Ru3RhAl8 (C2/m, monoclinic); MS-PBEl; density of states N(E) averaged over approximately EF ± 0.4 eV 0.318 states/eV per atom
TaWSe4 (P-6m2, hexagonal), neutral Se(i), 24-atom cell; r²SCAN+rVV10 (remark: doubtful: the cells may differ in a second way, such as a distortion that only some of them made, so their differences needn't come from the stated change); density of states N(E) averaged over approximately EF ± 0.4 eV 0.300 states/eV per atom
V6WO12 (R-3, rhombohedral); HSE06; density of states N(E) averaged over approximately EF ± 0.4 eV 0.004 states/eV per atom; largest local spin magnetic moment μ_spin 1.646 Bohr magnetons
B2 CoAl (Pm-3m), Sc substituting for Al, 1 in 16; r2SCAN; density of states N(E) averaged over approximately EF ± 0.4 eV 0.441 states/eV per atom
Mg7InCu2Ga2 (I2_12_12_1, orthorhombic), far pair; LDA; density of states N(E) averaged over approximately EF ± 0.4 eV 0.364 states/eV per atom
Zr5Ge3N (P6_3/mcm, hexagonal), P(N), 1 in 4; HSE06; density of states N(E) averaged over approximately EF ± 0.4 eV 0.340 states/eV per atom
LaNb2Ni9 (C2/m, monoclinic), neutral V(Nb), 36-atom cell; HSE12s; density of states N(E) averaged over approximately EF ± 0.4 eV 0.701 states/eV per atom
BaNi4Ga6 (P-6m2), neutral Ba-on-Ga antisite (11-fold site), 33-atom cell; HISS; density of states N(E) averaged over approximately EF ± 0.4 eV 0.291 states/eV per atom
titanium monoxide (P-62m, hexagonal), Ce(Ti) (6-fold site), 16.7% Ce; HSE06 (remark: doubtful: the average over energy may be far from the value at the Fermi level itself, and can even change the other way); density of states N(E) averaged over approximately EF ± 0.4 eV 0.087 states/eV per atom
tungsten semicarbide (Pbcn, orthorhombic); r²SCAN+rVV10; density of states N(E) averaged over approximately EF ± 0.4 eV 0.456 states/eV per atom
Mo5Ge3 (C2/c, monoclinic), Bi(Ge) (next to 10 Mo), 1 in 12; LDA; density of states N(E) averaged over approximately EF ± 0.4 eV 0.728 states/eV per atom
Ca5Pt2 (C2/c); AM05; density of states N(E) averaged over approximately EF ± 0.4 eV 0.531 states/eV per atom
TaNbCo8Al2 (P3m1, trigonal); PBEsol; density of states N(E) averaged over approximately EF ± 0.4 eV 1.229 states/eV per atom; spin polarisation in the vicinity of the Fermi level -13.52 %; largest local spin magnetic moment μ_spin 0.901 Bohr magnetons
La2Ir4CuSi3 (P-4m2), neutral Ir vacancy (site 2 of 3), 30-atom cell; HSEsol; density of states N(E) averaged over approximately EF ± 0.4 eV 0.391 states/eV per atom
La2ScPd4Si3 (P-4m2), neutral Pd vacancy (site 3 of 3), 30-atom cell; r2SCAN; density of states N(E) averaged over approximately EF ± 0.4 eV 0.638 states/eV per atom
Ag2Sn2Si3GeTe8 (C2/m); r2SCAN; density of states N(E) averaged over approximately EF ± 0.4 eV 0.319 states/eV per atom; mixing energy relative to AgSnGe2Te4 and AgSnSi2Te4 in the P2/m structure 1.618 meV atom⁻¹
Ti8C4NO3 (R-3m, rhombohedral), neutral V(Ti) (next to 3 C, 1 N and 2 O), 32-atom cell; OFR2; density of states N(E) averaged over approximately EF ± 0.4 eV 0.346 states/eV per atom
Y3Ir2In4 (P-6, hexagonal), Au(Ir) (next to 3 In and 6 Y), 25% Au; optB88-vdW; density of states N(E) averaged over approximately EF ± 0.4 eV 0.537 states/eV per atom
Sb4AsTe7 (P-3m1, trigonal), Cl(Te) (site 4 of 4), 3.57% Cl; r2SCAN; density of states N(E) averaged over approximately EF ± 0.4 eV 0.372 states/eV per atom
Nb2WCo8Al (R3m, rhombohedral), Re(W), 1 in 4; PBEsol; density of states N(E) averaged over approximately EF ± 0.4 eV 1.382 states/eV per atom; spin polarisation in the vicinity of the Fermi level -8.27 %; largest local spin magnetic moment μ_spin 0.475 Bohr magnetons
AuSn3Te4 (R3m, rhombohedral), neutral Te(Sn) (site 1 of 3), 32-atom cell; PBEsol; density of states N(E) averaged over approximately EF ± 0.4 eV 0.372 states/eV per atom
TiNiAl2 (P3m1); HSE06; density of states N(E) averaged over approximately EF ± 0.4 eV 0.368 states/eV per atom
MgCu2-type HfMo2, neutral V(Mo), 24-atom cell; PBEsol; density of states N(E) averaged over approximately EF ± 0.4 eV 0.792 states/eV per atom
VRu2Zn (Fm-3m, cubic), neutral Zn(V), 32-atom cell; r²SCAN+SOC; density of states N(E) averaged over approximately EF ± 0.4 eV 0.794 states/eV per atom
La4Ga2Al (R-3m, rhombohedral), Sn(Ga), 1 in 8; r²SCAN+rVV10; density of states N(E) averaged over approximately EF ± 0.4 eV 0.855 states/eV per atom
Ti5B2Se (I4/mcm, tetragonal), neutral Se(Ti) (3-fold site), 32-atom cell; TASK; density of states N(E) averaged over approximately EF ± 0.4 eV 0.739 states/eV per atom
CrWOs6 (P-3m1, trigonal); PBEsol; density of states N(E) averaged over approximately EF ± 0.4 eV 0.794 states/eV per atom
La3PdAl3Si2 (P31m, trigonal), neutral Al(Si), 27-atom cell; r2SCAN; density of states N(E) averaged over approximately EF ± 0.4 eV 0.460 states/eV per atom
Li2BaMg2Si2 (R-3m, rhombohedral), Cd(Li), 1 in 14; r²SCAN+SOC; density of states N(E) averaged over approximately EF ± 0.4 eV 0.137 states/eV per atom
BaMgAg2In (I-4m2, tetragonal); HSE06; density of states N(E) averaged over approximately EF ± 0.4 eV 0.480 states/eV per atom
TiNbCo4Al2 (P-4m2); TM; density of states N(E) averaged over approximately EF ± 0.4 eV 0.824 states/eV per atom
Sc2IrPd3Si4 (C222), Ni substituting for Pd (4-fold site), 1 in 9; HSE12s; density of states N(E) averaged over approximately EF ± 0.4 eV 0.323 states/eV per atom